Relaxed structures from a DFT study of the etch step (*N)2(*NH)TiF + HF(g) + H2O(g) → (*N)2TiF2···*NH2 + H2O(g) (HF adding across the Ti-N back bond (to *NH), with H2O as the proton's relay; Ti in place of the reacting Si atom) on β-Si3N4(0001) with 6.0 NH2 and 6.0 NH per nm²

They can include metastable forms, forms that only their symmetry keeps from distorting, and reference structures, such as a clean host or a free molecule. Many lattices were held, and may come from another functional. Learned potentials proposed many of the starting structures, and made any amorphous part.

A slab (2 F, 46 H, 68 N, 1 O, 44 Si and 1 Ti atoms), relaxed in r2SCAN+rVV10 with the first 60 atoms held:
162
Lattice="13.1581 0 0 -6.5791 11.3953 0 0 0 25" pbc="T T F"
H 10.907 0.976 6
H 6.859 1.361 6
H 1.971 1.461 6
H 4.328 4.775 6
H 0.28 5.159 6
H 8.55 5.26 6
H -2.251 8.573 6
H 6.859 8.958 6
H 1.971 9.058 6
H 4.546 1.866 6.36
H -0.657 2.727 6.36
H 9.269 3.005 6.359
H -2.033 5.664 6.36
H 5.922 6.525 6.36
H 2.689 6.803 6.359
H 4.546 9.463 6.36
H -0.657 10.323 6.36
H -3.89 10.602 6.359
N 8.772 0 7.197
Si 10.487 0.212 7.197
Si 7.731 1.379 7.197
Si 1.52 2.207 7.197
N -0.203 2.392 7.197
N 4.609 2.426 7.197
N 8.752 2.779 7.197
N 2.193 3.798 7.197
Si 3.908 4.011 7.197
Si 1.152 5.177 7.197
Si 8.099 6.006 7.197
N -1.97 6.225 7.197
N 6.376 6.191 7.197
N 2.173 6.577 7.197
N -4.386 7.597 7.197
Si -2.672 7.809 7.197
Si 7.731 8.975 7.197
Si 1.52 9.804 7.197
N -0.203 9.989 7.197
N 4.609 10.023 7.197
N -4.406 10.375 7.197
N 4.386 0 8.649
N 10.985 1.02 8.649
N 1.97 1.372 8.649
N 6.783 1.406 8.649
Si 5.059 1.591 8.649
Si -1.152 2.42 8.649
Si 9.251 3.586 8.649
N -2.193 3.799 8.649
N 4.406 4.818 8.649
N 0.203 5.205 8.649
N 8.549 5.171 8.649
Si -1.52 5.389 8.649
Si 5.427 6.218 8.649
Si 2.672 7.384 8.649
N 4.386 7.597 8.649
N -2.173 8.617 8.649
N 1.97 8.969 8.649
N 6.782 9.003 8.649
Si 5.059 9.188 8.649
Si -1.152 10.017 8.649
Si -3.908 11.183 8.649
N 8.772 0.017 10.128
Si 10.494 0.213 10.107
Si 7.733 1.403 10.109
Si 1.51 2.216 10.093
N -0.216 2.395 10.101
N 4.612 2.41 10.099
N 8.759 2.804 10.103
N 2.195 3.805 10.134
Si 3.915 4.001 10.111
Si 1.158 5.193 10.11
Si 8.084 5.995 10.107
N -1.956 6.206 10.1
N 6.361 6.189 10.096
N 2.175 6.598 10.098
N 8.774 7.583 10.133
Si -2.662 7.789 10.102
Si 7.742 8.964 10.081
Si 1.516 9.817 10.102
N -0.21 9.979 10.089
N 4.616 10.019 10.09
N -4.378 10.343 10.071
N 1.995 1.327 11.465
Si 2.66 7.427 11.549
N 6.795 9.025 11.539
Si 5.064 9.184 11.541
Si -1.148 9.981 11.547
Si -3.883 11.169 11.503
N 11.007 0.996 11.569
N 6.785 1.436 11.571
Si 5.057 1.563 11.55
Si -1.138 2.403 11.581
Si 9.255 3.609 11.567
N 4.421 4.788 11.574
N 0.227 5.227 11.575
N 8.533 5.184 11.572
Si -1.495 5.384 11.568
Si 5.407 6.21 11.552
N 4.381 7.602 11.612
N -2.172 8.59 11.559
N 1.965 9.004 11.558
N -2.176 11.361 11.618
N -2.179 3.794 11.66
N 4.405 2.374 12.92
N 8.758 2.732 12.948
N -2.03 6.248 12.943
N 6.422 6.286 12.919
N 2.163 6.584 12.942
Si 7.773 8.986 12.94
N -0.161 9.997 12.936
N 4.584 10.04 12.942
N -4.42 10.384 12.934
Si 10.482 0.218 13.028
Si 7.734 1.365 13.026
N -0.122 2.389 12.973
Si 8.103 6.026 13.032
Si -2.669 7.826 13.033
Si 1.53 9.809 13.049
Si 3.931 4.026 13.071
Si 1.151 5.211 13.051
N 8.779 0 13.157
Ti 1.738 2.077 13.195
N -4.39 7.626 13.183
N 2.234 3.906 13.256
H 9.52 2.669 13.625
H -2.433 5.623 13.643
H -0.552 10.608 13.65
H -0.444 3.084 13.657
H 2.819 6.738 13.704
H 5.919 6.679 13.715
H 4.328 9.382 13.678
H -3.7 10.386 13.658
H 4.613 1.886 13.786
N 10.912 1.102 14.441
N 6.737 1.332 14.442
N 0.146 5.128 14.447
N -2.251 8.719 14.446
H 8.394 4.228 14.507
N 4.611 4.603 14.532
H 5.602 4.813 14.503
N 8.629 5.211 14.453
N 1.83 9.031 14.549
N 6.799 9.172 14.477
H 11.875 1.361 14.604
H -0.548 5.844 14.606
H 1.403 8.114 14.614
H 5.902 8.569 14.605
H -1.274 8.903 14.629
H 6.503 10.146 14.561
F 2.073 1.28 14.791
H 6.343 2.2 14.786
F 4.741 7.749 14.921
H 2.769 8.949 14.925
H 4.154 5.37 15.011
H 7.137 0.813 15.213
H 10.431 0.843 15.292
H 0.619 4.859 15.299
H 8.332 5.696 15.296
H -2.719 8.399 15.284
H 7.385 8.928 15.279
H 5.862 7.173 15.993
O 6.74 6.977 16.406
H 6.546 6.676 17.297

A slab (1 F, 43 H, 68 N, 44 Si and 1 Ti atoms), relaxed in r2SCAN+rVV10 with the first 60 atoms held:
157
Lattice="13.1581 0 0 -6.5791 11.3953 0 0 0 25" pbc="T T F"
H 10.907 0.976 6
H 6.859 1.361 6
H 1.971 1.461 6
H 4.328 4.775 6
H 0.28 5.159 6
H 8.55 5.26 6
H -2.251 8.573 6
H 6.859 8.958 6
H 1.971 9.058 6
H 4.546 1.866 6.36
H -0.657 2.727 6.36
H 9.269 3.005 6.359
H -2.033 5.664 6.36
H 5.922 6.525 6.36
H 2.689 6.803 6.359
H 4.546 9.463 6.36
H -0.657 10.323 6.36
H -3.89 10.602 6.359
N 8.772 0 7.197
Si 10.487 0.212 7.197
Si 7.731 1.379 7.197
Si 1.52 2.207 7.197
N -0.203 2.392 7.197
N 4.609 2.426 7.197
N 8.752 2.779 7.197
N 2.193 3.798 7.197
Si 3.908 4.011 7.197
Si 1.152 5.177 7.197
Si 8.099 6.006 7.197
N -1.97 6.225 7.197
N 6.376 6.191 7.197
N 2.173 6.577 7.197
N -4.386 7.597 7.197
Si -2.672 7.809 7.197
Si 7.731 8.975 7.197
Si 1.52 9.804 7.197
N -0.203 9.989 7.197
N 4.609 10.023 7.197
N -4.406 10.375 7.197
N 4.386 0 8.649
N 10.985 1.02 8.649
N 1.97 1.372 8.649
N 6.783 1.406 8.649
Si 5.059 1.591 8.649
Si -1.152 2.42 8.649
Si 9.251 3.586 8.649
N -2.193 3.799 8.649
N 4.406 4.818 8.649
N 0.203 5.205 8.649
N 8.549 5.171 8.649
Si -1.52 5.389 8.649
Si 5.427 6.218 8.649
Si 2.672 7.384 8.649
N 4.386 7.597 8.649
N -2.173 8.617 8.649
N 1.97 8.969 8.649
N 6.782 9.003 8.649
Si 5.059 9.188 8.649
Si -1.152 10.017 8.649
Si -3.908 11.183 8.649
N 8.77 0.013 10.136
Si 10.495 0.207 10.106
Si 7.732 1.401 10.108
Si 1.511 2.216 10.093
N -0.217 2.395 10.102
N 4.613 2.412 10.099
N 8.759 2.8 10.101
N 2.196 3.806 10.133
Si 3.914 4.003 10.105
Si 1.159 5.193 10.107
Si 8.084 5.999 10.103
N -1.96 6.21 10.095
N 6.359 6.188 10.095
N 2.181 6.596 10.098
N 8.771 7.585 10.129
Si -2.668 7.793 10.099
Si 7.736 8.969 10.097
Si 1.513 9.813 10.099
N -0.212 9.985 10.09
N 4.614 10.013 10.093
N -4.377 10.344 10.074
N 2 1.329 11.463
Si -1.151 9.988 11.549
Si -3.891 11.161 11.514
N 10.992 1.008 11.564
N 6.78 1.438 11.568
Si 5.053 1.569 11.551
Si -1.144 2.406 11.578
Si 9.256 3.61 11.562
N 4.42 4.797 11.567
N 0.218 5.224 11.563
N 8.537 5.182 11.561
Si -1.502 5.39 11.56
Si 5.419 6.212 11.558
Si 2.667 7.415 11.556
N 4.388 7.601 11.645
N -2.171 8.599 11.551
N 1.96 8.99 11.553
N 6.798 9.026 11.554
Si 5.077 9.191 11.555
N -2.179 11.369 11.631
N -2.181 3.799 11.659
N 4.421 2.401 12.921
N 8.754 2.737 12.944
N 6.43 6.241 12.935
N -2.023 6.263 12.933
N 2.153 6.572 12.948
N -0.152 10.003 12.933
N 4.56 10.056 12.935
N -4.446 10.401 12.945
Si 10.474 0.231 13.025
Si 7.725 1.377 13.02
N -0.138 2.377 12.978
Si 3.904 4.044 13.041
Si 1.132 5.198 13.037
Si 8.126 6.039 13.015
Si -2.68 7.839 13.023
Si 7.719 9.002 13.025
Si 1.542 9.81 13.022
N 8.763 0.01 13.186
Ti 1.714 2.054 13.191
N 2.211 3.884 13.232
N -4.387 7.636 13.175
H 9.517 2.677 13.621
H -2.429 5.632 13.625
H 2.907 6.53 13.634
H 6.093 6.93 13.609
H 4.174 9.42 13.633
H -0.544 10.62 13.641
H -0.467 3.065 13.665
H -3.755 10.44 13.693
H 4.538 1.869 13.777
N 10.898 1.125 14.44
N 6.718 1.367 14.437
N 4.443 4.867 14.447
N 0.125 5.11 14.434
N 8.689 5.211 14.422
N -2.232 8.728 14.431
N 6.719 8.913 14.431
N 2.097 8.998 14.441
H 5.413 5.132 14.542
H 11.878 1.31 14.609
H 8.406 4.249 14.551
H -0.552 5.842 14.593
H 1.777 8.054 14.606
H -1.248 8.867 14.615
H 6.089 9.69 14.582
H 6.294 2.249 14.697
F 2.164 1.347 14.809
H 7.175 0.969 15.248
H 10.431 0.82 15.283
H 4.018 4.584 15.32
H 0.604 4.844 15.285
H 8.636 5.738 15.284
H -2.731 8.465 15.271
H 7.234 8.708 15.279
H 2.076 9.554 15.286

A slab (2 F, 46 H, 68 N, 1 O, 44 Si and 1 Ti atoms), relaxed in r2SCAN+rVV10 with the first 60 atoms held:
162
Lattice="13.1581 0 0 -6.5791 11.3953 0 0 0 25" pbc="T T F"
H 10.907 0.976 6
H 6.859 1.361 6
H 1.971 1.461 6
H 4.328 4.775 6
H 0.28 5.159 6
H 8.55 5.26 6
H -2.251 8.573 6
H 6.859 8.958 6
H 1.971 9.058 6
H 4.546 1.866 6.36
H -0.657 2.727 6.36
H 9.269 3.005 6.359
H -2.033 5.664 6.36
H 5.922 6.525 6.36
H 2.689 6.803 6.359
H 4.546 9.463 6.36
H -0.657 10.323 6.36
H -3.89 10.602 6.359
N 8.772 0 7.197
Si 10.487 0.212 7.197
Si 7.731 1.379 7.197
Si 1.52 2.207 7.197
N -0.203 2.392 7.197
N 4.609 2.426 7.197
N 8.752 2.779 7.197
N 2.193 3.798 7.197
Si 3.908 4.011 7.197
Si 1.152 5.177 7.197
Si 8.099 6.006 7.197
N -1.97 6.225 7.197
N 6.376 6.191 7.197
N 2.173 6.577 7.197
N -4.386 7.597 7.197
Si -2.672 7.809 7.197
Si 7.731 8.975 7.197
Si 1.52 9.804 7.197
N -0.203 9.989 7.197
N 4.609 10.023 7.197
N -4.406 10.375 7.197
N 4.386 0 8.649
N 10.985 1.02 8.649
N 1.97 1.372 8.649
N 6.783 1.406 8.649
Si 5.059 1.591 8.649
Si -1.152 2.42 8.649
Si 9.251 3.586 8.649
N -2.193 3.799 8.649
N 4.406 4.818 8.649
N 0.203 5.205 8.649
N 8.549 5.171 8.649
Si -1.52 5.389 8.649
Si 5.427 6.218 8.649
Si 2.672 7.384 8.649
N 4.386 7.597 8.649
N -2.173 8.617 8.649
N 1.97 8.969 8.649
N 6.782 9.003 8.649
Si 5.059 9.188 8.649
Si -1.152 10.017 8.649
Si -3.908 11.183 8.649
N 8.771 0.017 10.136
Si 10.496 0.211 10.108
Si 7.732 1.405 10.11
Si 1.511 2.215 10.093
N -0.216 2.395 10.1
N 4.611 2.41 10.097
N 8.76 2.802 10.102
N 2.195 3.805 10.135
Si 3.914 4.003 10.112
Si 1.158 5.193 10.111
Si 8.085 5.996 10.106
N -1.955 6.207 10.099
N 6.361 6.19 10.096
N 2.177 6.598 10.1
N 8.773 7.584 10.131
Si -2.663 7.789 10.101
Si 7.74 8.965 10.083
Si 1.515 9.817 10.098
N -0.21 9.981 10.088
N 4.615 10.016 10.093
N -4.38 10.343 10.07
N 1.994 1.326 11.463
Si 5.052 1.559 11.545
N 6.793 9.029 11.543
Si 5.064 9.186 11.549
Si -1.149 9.98 11.545
Si -3.887 11.166 11.504
N 11.007 1 11.569
N 6.781 1.44 11.571
Si -1.135 2.406 11.581
Si 9.26 3.613 11.563
N 4.42 4.789 11.576
N 0.228 5.23 11.575
N 8.545 5.187 11.564
Si -1.494 5.387 11.568
Si 5.414 6.207 11.559
Si 2.664 7.424 11.551
N 4.383 7.6 11.628
N -2.168 8.589 11.557
N 1.964 9.001 11.555
N -2.177 11.359 11.615
N -2.176 3.796 11.659
N 4.388 2.364 12.911
N 8.758 2.737 12.943
N -2.025 6.251 12.944
N 6.434 6.27 12.916
Si 7.769 8.984 12.949
N -0.157 10.003 12.933
N 4.572 10.041 12.949
N -4.42 10.382 12.933
Si 10.478 0.225 13.028
Si 7.727 1.378 13.026
N -0.115 2.394 12.971
Si 8.113 6.024 13.028
N 2.151 6.597 12.952
Si -2.67 7.828 13.032
Si 1.536 9.813 13.029
Si 3.936 4.021 13.073
Si 1.147 5.213 13.053
N 8.769 0.01 13.183
Ti 1.746 2.082 13.19
N -4.387 7.627 13.176
N 2.238 3.915 13.259
H 9.515 2.685 13.627
H -2.438 5.626 13.638
H 4.161 9.401 13.634
H -0.546 10.624 13.639
H -0.437 3.09 13.653
H 5.946 6.623 13.749
H 2.845 6.698 13.689
H -3.702 10.389 13.659
H 4.571 1.867 13.777
N 10.922 1.116 14.434
N 6.719 1.359 14.437
H 5.657 4.714 14.445
N 0.142 5.121 14.448
N 8.655 5.221 14.448
N -2.249 8.723 14.444
H 6.296 10.069 14.432
H 8.401 4.247 14.542
N 4.657 4.561 14.526
N 2.073 9.023 14.455
N 6.784 9.172 14.467
H 11.89 1.365 14.58
H -0.553 5.835 14.609
H -1.269 8.885 14.628
H 6.28 2.224 14.731
H 1.748 8.1 14.694
H 6.021 8.408 14.705
F 2.098 1.289 14.784
H 4.294 5.38 15.002
H 7.148 0.92 15.241
F 5.163 7.395 15.159
H 10.46 0.859 15.295
H 0.616 4.847 15.298
H 8.432 5.742 15.295
H -2.729 8.407 15.278
H 7.415 9.153 15.272
H 2.228 9.595 15.272
H 6.429 7.111 16.148
O 7.338 7.12 16.548
H 7.21 6.926 17.48

A slab (1 F, 43 H, 68 N, 44 Si and 1 Ti atoms), relaxed in r2SCAN+rVV10 with the first 60 atoms held:
157
Lattice="13.1581 0 0 -6.5791 11.3953 0 0 0 25" pbc="T T F"
H 10.907 0.976 6
H 6.859 1.361 6
H 1.971 1.461 6
H 4.328 4.775 6
H 0.28 5.159 6
H 8.55 5.26 6
H -2.251 8.573 6
H 6.859 8.958 6
H 1.971 9.058 6
H 4.546 1.866 6.36
H -0.657 2.727 6.36
H 9.269 3.005 6.359
H -2.033 5.664 6.36
H 5.922 6.525 6.36
H 2.689 6.803 6.359
H 4.546 9.463 6.36
H -0.657 10.323 6.36
H -3.89 10.602 6.359
N 8.772 0 7.197
Si 10.487 0.212 7.197
Si 7.731 1.379 7.197
Si 1.52 2.207 7.197
N -0.203 2.392 7.197
N 4.609 2.426 7.197
N 8.752 2.779 7.197
N 2.193 3.798 7.197
Si 3.908 4.011 7.197
Si 1.152 5.177 7.197
Si 8.099 6.006 7.197
N -1.97 6.225 7.197
N 6.376 6.191 7.197
N 2.173 6.577 7.197
N -4.386 7.597 7.197
Si -2.672 7.809 7.197
Si 7.731 8.975 7.197
Si 1.52 9.804 7.197
N -0.203 9.989 7.197
N 4.609 10.023 7.197
N -4.406 10.375 7.197
N 4.386 0 8.649
N 10.985 1.02 8.649
N 1.97 1.372 8.649
N 6.783 1.406 8.649
Si 5.059 1.591 8.649
Si -1.152 2.42 8.649
Si 9.251 3.586 8.649
N -2.193 3.799 8.649
N 4.406 4.818 8.649
N 0.203 5.205 8.649
N 8.549 5.171 8.649
Si -1.52 5.389 8.649
Si 5.427 6.218 8.649
Si 2.672 7.384 8.649
N 4.386 7.597 8.649
N -2.173 8.617 8.649
N 1.97 8.969 8.649
N 6.782 9.003 8.649
Si 5.059 9.188 8.649
Si -1.152 10.017 8.649
Si -3.908 11.183 8.649
N 8.77 0.013 10.138
Si 10.495 0.207 10.106
Si 7.732 1.402 10.108
Si 1.511 2.215 10.093
N -0.216 2.394 10.102
N 4.613 2.413 10.098
N 8.758 2.8 10.101
N 2.196 3.806 10.133
Si 3.914 4.002 10.106
Si 1.158 5.193 10.107
Si 8.084 5.999 10.103
N -1.96 6.21 10.095
N 6.36 6.188 10.095
N 2.18 6.596 10.098
N 8.771 7.584 10.13
Si -2.668 7.793 10.1
Si 7.736 8.968 10.097
Si 1.512 9.813 10.098
N -0.212 9.985 10.09
N 4.615 10.014 10.093
N -4.378 10.344 10.074
N 1.999 1.329 11.463
Si -1.151 9.988 11.549
Si -3.891 11.161 11.514
N 10.994 1.007 11.564
N 6.78 1.439 11.568
Si 5.053 1.569 11.551
Si -1.143 2.406 11.578
Si 9.256 3.609 11.562
N 4.42 4.796 11.567
N 0.218 5.224 11.563
N 8.537 5.181 11.562
Si -1.502 5.39 11.56
Si 5.418 6.212 11.558
Si 2.667 7.415 11.555
N 4.387 7.601 11.644
N -2.171 8.599 11.551
N 1.96 8.99 11.553
N 6.797 9.027 11.554
Si 5.076 9.191 11.555
N -2.179 11.369 11.631
N -2.181 3.798 11.659
N 4.42 2.401 12.921
N 8.755 2.736 12.944
N 6.43 6.243 12.933
N -2.024 6.262 12.933
N 2.153 6.573 12.948
N -0.152 10.006 12.934
N 4.558 10.054 12.935
N -4.445 10.399 12.945
Si 10.474 0.231 13.025
Si 7.725 1.376 13.02
N -0.137 2.379 12.978
Si 3.905 4.045 13.042
Si 1.133 5.198 13.037
Si 8.125 6.039 13.014
Si -2.68 7.838 13.023
Si 7.72 9.001 13.025
Si 1.542 9.811 13.021
N 8.763 0.01 13.185
Ti 1.716 2.055 13.191
N 2.212 3.885 13.233
N -4.387 7.635 13.175
H 9.519 2.674 13.621
H -2.429 5.631 13.626
H 2.908 6.532 13.634
H 6.093 6.932 13.608
H 4.165 9.419 13.63
H -0.54 10.629 13.639
H -0.466 3.067 13.664
H -3.752 10.437 13.692
H 4.528 1.866 13.776
N 10.902 1.126 14.438
N 6.717 1.364 14.435
N 4.448 4.867 14.448
N 0.125 5.112 14.434
N 8.685 5.211 14.423
N -2.231 8.728 14.431
N 6.717 8.913 14.429
N 2.099 8.997 14.439
H 8.404 4.248 14.547
H 5.418 5.133 14.539
H 11.882 1.314 14.6
H -0.552 5.845 14.591
H 1.78 8.053 14.601
H -1.247 8.874 14.607
H 6.085 9.69 14.572
H 6.283 2.243 14.69
F 2.165 1.346 14.808
H 7.174 0.973 15.249
H 10.443 0.816 15.284
H 4.025 4.588 15.322
H 0.604 4.848 15.285
H 8.621 5.736 15.285
H -2.72 8.457 15.273
H 7.237 8.721 15.277
H 2.077 9.55 15.285

A slab (2 F, 46 H, 68 N, 1 O, 44 Si and 1 Ti atoms), relaxed in r2SCAN+rVV10 with the first 60 atoms held:
162
Lattice="13.1581 0 0 -6.5791 11.3953 0 0 0 25" pbc="T T F"
H 10.907 0.976 6
H 6.859 1.361 6
H 1.971 1.461 6
H 4.328 4.775 6
H 0.28 5.159 6
H 8.55 5.26 6
H -2.251 8.573 6
H 6.859 8.958 6
H 1.971 9.058 6
H 4.546 1.866 6.36
H -0.657 2.727 6.36
H 9.269 3.005 6.359
H -2.033 5.664 6.36
H 5.922 6.525 6.36
H 2.689 6.803 6.359
H 4.546 9.463 6.36
H -0.657 10.323 6.36
H -3.89 10.602 6.359
N 8.772 0 7.197
Si 10.487 0.212 7.197
Si 7.731 1.379 7.197
Si 1.52 2.207 7.197
N -0.203 2.392 7.197
N 4.609 2.426 7.197
N 8.752 2.779 7.197
N 2.193 3.798 7.197
Si 3.908 4.011 7.197
Si 1.152 5.177 7.197
Si 8.099 6.006 7.197
N -1.97 6.225 7.197
N 6.376 6.191 7.197
N 2.173 6.577 7.197
N -4.386 7.597 7.197
Si -2.672 7.809 7.197
Si 7.731 8.975 7.197
Si 1.52 9.804 7.197
N -0.203 9.989 7.197
N 4.609 10.023 7.197
N -4.406 10.375 7.197
N 4.386 0 8.649
N 10.985 1.02 8.649
N 1.97 1.372 8.649
N 6.783 1.406 8.649
Si 5.059 1.591 8.649
Si -1.152 2.42 8.649
Si 9.251 3.586 8.649
N -2.193 3.799 8.649
N 4.406 4.818 8.649
N 0.203 5.205 8.649
N 8.549 5.171 8.649
Si -1.52 5.389 8.649
Si 5.427 6.218 8.649
Si 2.672 7.384 8.649
N 4.386 7.597 8.649
N -2.173 8.617 8.649
N 1.97 8.969 8.649
N 6.782 9.003 8.649
Si 5.059 9.188 8.649
Si -1.152 10.017 8.649
Si -3.908 11.183 8.649
N 8.771 0.017 10.13
Si 10.494 0.213 10.107
Si 7.732 1.404 10.11
Si 1.51 2.215 10.093
N -0.216 2.396 10.101
N 4.612 2.41 10.098
N 8.758 2.804 10.103
N 2.195 3.805 10.136
Si 3.915 4.001 10.111
Si 1.159 5.193 10.111
Si 8.084 5.994 10.107
N -1.956 6.206 10.1
N 6.361 6.19 10.096
N 2.176 6.598 10.099
N 8.774 7.582 10.133
Si -2.662 7.788 10.101
Si 7.742 8.964 10.081
Si 1.516 9.817 10.102
N -0.21 9.98 10.088
N 4.616 10.019 10.09
N -4.378 10.341 10.07
N 1.995 1.326 11.463
Si 5.056 1.562 11.548
Si 2.661 7.428 11.55
N 6.796 9.027 11.54
Si 5.065 9.185 11.541
Si -1.148 9.981 11.546
Si -3.882 11.169 11.5
N 11.007 0.997 11.569
N 6.783 1.438 11.572
Si -1.137 2.403 11.582
Si 9.256 3.61 11.568
N 4.424 4.787 11.575
N 0.228 5.228 11.576
N 8.533 5.185 11.573
Si -1.494 5.383 11.568
Si 5.407 6.21 11.552
N 4.382 7.603 11.612
N -2.171 8.59 11.558
N 1.963 9.004 11.558
N -2.175 11.361 11.613
N -2.179 3.794 11.661
N 4.393 2.369 12.915
N 8.758 2.733 12.948
N -2.032 6.248 12.942
N 6.421 6.285 12.921
N 2.166 6.584 12.943
Si 7.775 8.99 12.941
N -0.161 10 12.933
N 4.582 10.04 12.942
N -4.415 10.385 12.932
Si 10.481 0.218 13.029
Si 7.732 1.367 13.028
N -0.118 2.389 12.972
Si 8.104 6.027 13.033
Si -2.668 7.826 13.033
Si 1.53 9.81 13.05
Si 3.931 4.024 13.07
Si 1.152 5.212 13.052
N 8.778 0.002 13.16
Ti 1.742 2.075 13.194
N -4.389 7.628 13.185
N 2.234 3.906 13.261
H 9.522 2.669 13.625
H -2.434 5.623 13.642
H -0.556 10.604 13.65
H -0.442 3.083 13.656
H 2.837 6.722 13.696
H 5.921 6.699 13.709
H 4.327 9.381 13.677
H -3.695 10.387 13.656
H 4.624 1.89 13.781
N 10.916 1.101 14.441
N 6.731 1.343 14.44
N 0.143 5.13 14.445
N -2.241 8.717 14.445
H 8.393 4.231 14.507
N 4.611 4.6 14.531
H 5.583 4.88 14.507
N 8.63 5.214 14.455
N 1.829 9.033 14.55
N 6.803 9.18 14.479
H 11.88 1.357 14.601
H -0.55 5.847 14.601
H 1.434 8.101 14.605
H 5.902 8.577 14.612
H -1.261 8.895 14.62
H 6.51 10.154 14.559
F 2.067 1.276 14.791
H 6.345 2.217 14.78
F 4.75 7.77 14.916
H 2.766 8.981 14.935
H 4.097 5.285 15.069
H 7.122 0.823 15.215
H 10.438 0.843 15.293
H 0.612 4.859 15.299
H 8.325 5.698 15.296
H -2.7 8.394 15.287
H 7.394 8.94 15.278
H 5.851 7.167 15.992
O 6.725 6.958 16.407
H 6.523 6.646 17.293

A slab (2 F, 46 H, 68 N, 1 O, 44 Si and 1 Ti atoms), relaxed in r2SCAN+rVV10 with the first 60 atoms held:
162
Lattice="13.1581 0 0 -6.5791 11.3953 0 0 0 25" pbc="T T F"
H 10.907 0.976 6
H 6.859 1.361 6
H 1.971 1.461 6
H 4.328 4.775 6
H 0.28 5.159 6
H 8.55 5.26 6
H -2.251 8.573 6
H 6.859 8.958 6
H 1.971 9.058 6
H 4.546 1.866 6.36
H -0.657 2.727 6.36
H 9.269 3.005 6.359
H -2.033 5.664 6.36
H 5.922 6.525 6.36
H 2.689 6.803 6.359
H 4.546 9.463 6.36
H -0.657 10.323 6.36
H -3.89 10.602 6.359
N 8.772 0 7.197
Si 10.487 0.212 7.197
Si 7.731 1.379 7.197
Si 1.52 2.207 7.197
N -0.203 2.392 7.197
N 4.609 2.426 7.197
N 8.752 2.779 7.197
N 2.193 3.798 7.197
Si 3.908 4.011 7.197
Si 1.152 5.177 7.197
Si 8.099 6.006 7.197
N -1.97 6.225 7.197
N 6.376 6.191 7.197
N 2.173 6.577 7.197
N -4.386 7.597 7.197
Si -2.672 7.809 7.197
Si 7.731 8.975 7.197
Si 1.52 9.804 7.197
N -0.203 9.989 7.197
N 4.609 10.023 7.197
N -4.406 10.375 7.197
N 4.386 0 8.649
N 10.985 1.02 8.649
N 1.97 1.372 8.649
N 6.783 1.406 8.649
Si 5.059 1.591 8.649
Si -1.152 2.42 8.649
Si 9.251 3.586 8.649
N -2.193 3.799 8.649
N 4.406 4.818 8.649
N 0.203 5.205 8.649
N 8.549 5.171 8.649
Si -1.52 5.389 8.649
Si 5.427 6.218 8.649
Si 2.672 7.384 8.649
N 4.386 7.597 8.649
N -2.173 8.617 8.649
N 1.97 8.969 8.649
N 6.782 9.003 8.649
Si 5.059 9.188 8.649
Si -1.152 10.017 8.649
Si -3.908 11.183 8.649
N 8.77 0.014 10.138
Si 10.496 0.205 10.107
Si 7.733 1.403 10.108
Si 1.511 2.217 10.09
N -0.216 2.391 10.1
N 4.612 2.414 10.098
N 8.756 2.802 10.102
N 2.196 3.806 10.129
Si 3.913 4.005 10.104
Si 1.16 5.194 10.108
Si 8.084 5.997 10.108
N -1.96 6.21 10.094
N 6.359 6.189 10.093
N 2.179 6.599 10.1
N 8.77 7.584 10.125
Si -2.672 7.792 10.095
Si 7.735 8.966 10.099
Si 1.515 9.814 10.099
N -0.21 9.985 10.089
N 4.617 10.013 10.095
N -4.378 10.345 10.077
N 2.004 1.333 11.463
Si 5.049 1.57 11.548
N -2.176 8.6 11.548
Si -1.151 9.987 11.543
Si -3.891 11.161 11.514
N 10.994 1.003 11.566
N 6.777 1.436 11.571
Si -1.146 2.401 11.574
Si 9.252 3.616 11.564
N 4.415 4.805 11.561
N 0.219 5.217 11.562
N 8.536 5.184 11.567
Si -1.499 5.378 11.55
Si 5.421 6.216 11.557
Si 2.666 7.417 11.558
N 4.387 7.604 11.648
N 1.961 8.994 11.555
N 6.803 9.027 11.558
Si 5.082 9.191 11.56
N -2.179 11.369 11.629
N -2.182 3.792 11.652
N 4.413 2.408 12.913
N 8.759 2.732 12.944
N 6.433 6.234 12.924
N -2.005 6.252 12.92
N -0.151 10.005 12.929
N 4.565 10.058 12.94
N -4.443 10.397 12.948
Si 10.477 0.23 13.03
Si 7.73 1.376 13.013
N -0.135 2.38 12.971
Si 3.906 4.058 13.038
Si 1.117 5.207 13.049
Si 8.126 6.029 13.047
N 2.137 6.582 12.951
Si -2.683 7.807 13.001
Si 7.721 8.993 13.037
Si 1.546 9.809 13.028
N 8.763 0.01 13.192
Ti 1.714 2.074 13.179
N 2.21 3.894 13.222
N -4.378 7.635 13.162
H 9.527 2.664 13.615
H 6.076 6.876 13.631
H -0.456 3.077 13.654
H -2.287 5.638 13.679
H 2.878 6.559 13.651
H 4.205 9.421 13.65
H -3.84 10.579 13.746
H -0.569 10.563 13.666
H 4.589 1.913 13.779
N 10.899 1.134 14.438
H -1.054 8.596 14.419
N 6.741 8.901 14.445
N 2.086 9.001 14.45
N 6.731 1.417 14.465
N 4.452 4.856 14.45
N 0.142 5.076 14.457
N 8.56 5.247 14.493
N -2.06 8.455 14.506
H 11.877 1.328 14.605
H 8.487 4.247 14.582
H 5.423 5.106 14.573
H 1.761 8.062 14.63
H 6.407 2.358 14.678
H -0.561 5.74 14.749
H 6.134 9.678 14.662
F 2.133 1.364 14.835
H -2.421 9.337 14.871
H 5.123 0.424 15.092
H 9.202 5.664 15.158
H 10.436 0.842 15.288
H 7.284 1.111 15.261
H 3.99 4.62 15.317
H 0.615 4.686 15.261
H 7.218 8.561 15.271
H 2.089 9.562 15.291
O -2.234 11.283 15.344
H 3.586 0.496 15.358
H -2.22 7.35 15.43
F -2.291 6.467 15.968
